Calculated properties

formula, space group, theory, remark, result
Mn2Nb5O4, I4/mmm, DFT (r2SCAN), -, incompressibility 251 GPa
O3 Sr1 Tc1, Cmc2₁, DFT (r2SCAN), -, formation energy -2.42 eV per atom
half-Heusler ScPdBi(100) slab, F4̄3m, DFT (r2SCAN), -, surface energy γ 1.09 J m⁻²
Al1 Dy2 Fr1 O5, P2₁2₁2₁, DFT (r2SCAN), 4f levels left out, theoretical Eg 4.37 eV